DFT results

We ran hybrid DFT (HSE06) on Cu substituting for Pd (site 4 of 4) in TaPd3 [P21/m] (1 in 24) (remark: doubtful: it includes the strain energy of another functional's geometry) and found that its substitution energy is 0.93 eV.

When a Sc_{Te} center in a sheet of Te2As2Se (1 of 24 replaced) is calculated with hybrid DFT (HSE06) (remark: doubtful: the cells may differ in a second way, such as a distortion that only some of them made, so their differences needn't come from the stated change), the theoretical maximum bandgap in the neighbourhood of the Fermi energy is 0.962 eV.